DFT results

ZrGeO4 (Cmmm) was studied in GW (G₀W₀@PBE), where its calculated lowest direct bandgap equals 2.816 eV.
Within SevenNet-l3i5+D3(BJ) (machine-learned potential), KLiTaNbO6 (R3) is found to have a C44 of 18.14 GPa, a Voigt-Reuss-Hill Poisson ratio ν_VRH of 0.301, a longitudinal sound speed in the polycrystalline material of 4.711 km s⁻¹, a vt (polycrystal) of 2.512 km s⁻¹ and a Debye temperature from elastic wave velocities of 355.0 K.
CdHgTe2 (P-4m2) (-1% [100] uniaxial strain) was studied in revPBE (remark: doubtful: the gap is so narrow that the bands may be crossed or inverted), where its calculated lowest direct bandgap equals 0.025 eV.
Within GW (G₀W₀@PBE), Tl2SnPbI6 (P4/m) is found to have a calculated lowest direct bandgap of 1.631 eV.
Within PET-OMat-S (machine-learned potential), In2AlAs3 (I-4m2) (ε_biax = -2.4% in the (110) plane) (remark: without LO-TO splitting) is found to have a highest phonon wavenumber at q = 0 (without LO–TO splitting) of 336 cm^-1.
Within DFT-LDA, an atomically thin sheet of NbWS2Se2 (ε_biax = -0.75% in plane) is found to have a density of states within about 0.2 eV of the Fermi energy of 0.573 states/eV per atom.
ZrNb2MoN4 (P-3m1) (+2% biaxial strain in the (11-20) plane, other dimensions held) was studied in DFT-LDA, where its density of states within about 0.2 eV of the Fermi energy equals 0.374 states/eV per atom.
Within GW (G₀W₀@PBE), SnSi3 (P-4m2) (+1.5% [110] uniaxial strain) is found to have a calculated lowest direct bandgap of 0.801 eV.
Sn2Si3Ge5 (I-4m2) (-2.4% [110] uniaxial strain) was studied in DFT (PBEsol), where its lattice parameter along the a axis equals 4.037 Å, its c equals 29.05 Å, its crystallographic density Dx equals 4.805 g/cc, its average nearest-neighbor distance equals 2.454 Å, its shortest bond length from Sn to its first coordination sphere equals 2.591 Å and its maximum distance from Sn to its first-shell neighbors equals 2.591 Å.
TaRu3 (Pm-3m) was studied in DFT (PBE), where its C44 equals 175.6 GPa, its Voigt-Reuss-Hill Poisson ratio ν_VRH equals 0.300, its longitudinal sound speed in the polycrystalline material equals 5.839 km s⁻¹, its vt (polycrystal) equals 3.120 km s⁻¹ and its Debye temperature from elastic wave velocities equals 422.3 K.
TaNb3N4 (Pmm2) (+3% uniaxial strain along [010], other dimensions held) was studied in CHGNet 0.3.0+D3(BJ) (machine-learned potential), where its elastic strain energy equals 15.02 meV atom⁻¹ and its stress along the uniaxial loading direction (positive for tension) equals 14.85 GPa.
Tl2FeNiO4 (C2/c) was studied in r2SCAN meta-GGA, where its magnetic moment equals 0.00 Bohr magnetons per atom.
Within DFT (PBEsol), GaAlN2 (Pmc21) (-1% uniaxial strain along [010]) is found to have a maximum distance from Ga to its first-shell neighbors of 1.959 Å and a strain averaged over the two transverse directions of 0.250 %.
Within r2SCAN meta-GGA, Pb2ZrTiO6 (P4/mmm) (at 9 GPa) is found to have a lattice parameter along the a axis of 4.010 Å, a c of 7.942 Å, a crystallographic density Dx of 8.445 g/cc, an average nearest-neighbor distance of 2.119 Å, a shortest bond length from Pb to its first coordination sphere of 2.752 Å and a maximum distance from Pb to its first-shell neighbors of 2.893 Å.
KBiRu2O6 (Imm2) was studied in rSCAN (remark: doubtful: it includes the strain energy of another functional's geometry), where its formation energy per atom equals -1.28 eV atom⁻¹.
Within optB88-vdW, RuPt (P-6m2) (ε_biax = +1.5% in the (11-20) plane) is found to have a density of states within about 0.2 eV of the Fermi energy of 1.531 states/eV per atom, a mean carrier speed at the Fermi energy of 3.379 10⁵ m/s, an elastic strain energy of 8.953 meV atom⁻¹ and an average of the two in-plane principal stresses (tension taken as positive) of 6.188 GPa.